Q: What does LAK on r2SCAN geometries give for In2O3 (Ia-3) with Sb on 3.12% of the In sites (9.5×10²⁰ cm⁻³) (periodic array of neutral dopants, site beside 6 O, at the undoped r2SCAN lattice, site symmetry -3, no spin-orbit coupling) (remark: not checked against measurements; another form is close in energy, and other methods may prefer it)?
A: The doped-to-undoped band velocity ratio at the Fermi surface, corrected for supercell band folding is 0.99, the spectral weight retained by the unfolded band at E$_F$ is 87 %, the proportion of the band's wavefunction weight on Sb sites at E = E$_F$ is 6.3 % and the site-projected band weight at the Fermi surface (replaced atom, before doping) is 1.8 %.

Q: What does HSE06 on r2SCAN geometries give for rhombohedral InGaZnO$_4$ (R3m) with Al substituting for 11.1% of the In (1.4×10²¹ dopants per cm³) (Ga and Zn ordered into separate layers, periodic impurities in the neutral charge state, lattice vectors from r2SCAN before doping, SOC off) (remark: not checked against measurements)?
A: The v$_{doped}$/v$_{undoped}$ (conduction band velocity, supercell folding corrected, at the filling level for one electron per dopant) is 0.99, the retained spectral weight (unfolded conduction band, at the level for 1 electron/dopant) is 98 %, the Al character of the conduction band at the Fermi level corresponding to one electron per dopant is 0.7 % and the CB weight on replaced host atom (undoped, at E$_F$ for n = N$_{dopant}$) is 2.9 %.

Q: What does LAK on r2SCAN geometries give for GaN:Si (P6₃mc) with [Si] = 9.2×10²⁰ cm⁻³ (2.08% of Ga sites) (periodic dopants in the neutral charge state, lattice vectors of the r2SCAN-relaxed undoped host, spin-orbit effects omitted) (remark: not checked against measurements)?
A: The doped-to-undoped band velocity ratio at the Fermi surface, corrected for supercell band folding is 0.99, the spectral weight retained by the unfolded band at E$_F$ is 99 %, the proportion of the band's wavefunction weight on Si sites at E = E$_F$ is 0.5 % and the site-projected band weight at the Fermi surface (replaced atom, before doping) is 0.8 %.

Task: estimate the HSE06 on r2SCAN geometries result for SiGe (F-43m) with B replacing 3.12% of the Ge atoms (7.3×10²⁰ cm⁻³) (atomically ordered alloy, neutral dopants on a regular lattice, r2SCAN cell of the dopant-free crystal, SOC off) (remark: not checked against measurements).
Answer: doped-to-undoped band velocity ratio at the Fermi surface, corrected for supercell band folding 1, spectral weight retained by the unfolded band at E$_F$ 98 %, proportion of the band's wavefunction weight on B sites at E = E$_F$ 1.4 % and site-projected band weight at the Fermi surface (replaced atom, before doping) 1.9 %

Q: What does TASK on r2SCAN+rVV10 geometries give for 2H-WSe2 (P63/mmc) with Nb on 4.17% of the W sites (6.7×10²⁰ cm⁻³) (bulk layered crystal, periodic array of neutral dopants, at the undoped r2SCAN+rVV10 lattice, no spin-orbit coupling) (remark: not checked against measurements)?
A: The doped-to-undoped band velocity ratio at the Fermi surface, corrected for supercell band folding is 0.96, the spectral weight retained by the unfolded band at E$_F$ is 84 %, the proportion of the band's wavefunction weight on Nb sites at E = E$_F$ is 7.0 % and the site-projected band weight at the Fermi surface (replaced atom, before doping) is 3.1 %.

Q: What does TASK on r2SCAN geometries give for the 3C polytype of SiC (F-43m) with germanium substituting for 3.12% of the silicon at a dopant density of 1.5×10²¹ cm⁻³ (periodic dopants in the neutral charge state, lattice vectors of the r2SCAN-relaxed undoped host, spin-orbit effects omitted) (remark: not checked against measurements)?
A: The v$_{doped}$/v$_{undoped}$ (conduction band velocity, supercell folding corrected, at the filling level for one electron per dopant) is 0.99, the retained spectral weight (unfolded conduction band, at the level for 1 electron/dopant) is 99 %, the Ge character of the conduction band at the Fermi level corresponding to one electron per dopant is 2.4 % and the CB weight on replaced host atom (undoped, at E$_F$ for n = N$_{dopant}$) is 2.3 %.

Task: estimate the HSE06 on r2SCAN geometries result for GaAs:Ge (F-43m, [Ge] = 1.4×10²¹ cm⁻³, 6.25% of the As sublattice) (periodic dopants in the neutral charge state, lattice vectors of the r2SCAN-relaxed undoped host, spin-orbit effects omitted) (remark: not checked against measurements).
Answer: doped-to-undoped band velocity ratio at the Fermi surface, corrected for supercell band folding 1.04, spectral weight retained by the unfolded band at E$_F$ 79 %, proportion of the band's wavefunction weight on Ge sites at E = E$_F$ 12 % and site-projected band weight at the Fermi surface (replaced atom, before doping) 4.4 %

Task: estimate the r2SCAN result for P-doped Ge (Fd-3m, 2.0×10²⁰ cm⁻³, 0.463 at.% substitutional P) (neutral dopants in a periodic supercell, undoped r2SCAN lattice parameters, without SOC, CBM taken at L) (remark: not checked against measurements).
Answer: doped-to-undoped band velocity ratio at the Fermi surface, corrected for supercell band folding 0.98, spectral weight retained by the unfolded band at E$_F$ 94 %, proportion of the band's wavefunction weight on P sites at E = E$_F$ 1.8 % and site-projected band weight at the Fermi surface (replaced atom, before doping) 0.5 %

Task: estimate the r2SCAN result for tetragonal SnO$_2$ (P42/mnm) with 2.08% of the O atoms replaced by Se (1.1×10²¹ cm⁻³) (periodic array of neutral dopants, at the undoped r2SCAN lattice, site symmetry m, no spin-orbit coupling) (remark: not checked against measurements; another form is close in energy, and other methods may prefer it).
Answer: v$_{doped}$/v$_{undoped}$ (conduction band velocity, supercell folding corrected, at the filling level for one electron per dopant) 1, retained spectral weight (unfolded conduction band, at the level for 1 electron/dopant) 94 %, Se character of the conduction band at the Fermi level corresponding to one electron per dopant 2.1 % and CB weight on replaced host atom (undoped, at E$_F$ for n = N$_{dopant}$) 1.0 %

Task: estimate the HSE06 on r2SCAN geometries result for ZnO (P63mc) with Be on 6.25% of the Zn sites (2.6×10²¹ cm⁻³) (periodic array of neutral dopants, at the undoped r2SCAN lattice, no spin-orbit coupling) (remark: not checked against measurements).
Answer: v$_{doped}$/v$_{undoped}$ (conduction band velocity, supercell folding corrected, at the filling level for one electron per dopant) 0.96, retained spectral weight (unfolded conduction band, at the level for 1 electron/dopant) 95 %, Be character of the conduction band at the Fermi level corresponding to one electron per dopant 1.2 % and CB weight on replaced host atom (undoped, at E$_F$ for n = N$_{dopant}$) 2.7 %

Q: What does r2SCAN give for SiGe (F-43m) with P replacing 0.926% of the Si atoms (2.2×10²⁰ cm⁻³) (atomically ordered alloy, neutral dopants on a regular lattice, r2SCAN cell of the dopant-free crystal, SOC off) (remark: not checked against measurements)?
A: The doped-to-undoped band velocity ratio at the Fermi surface, corrected for supercell band folding is 0.97, the spectral weight retained by the unfolded band at E$_F$ is 89 %, the proportion of the band's wavefunction weight on P sites at E = E$_F$ is 3.3 % and the site-projected band weight at the Fermi surface (replaced atom, before doping) is 0.4 %.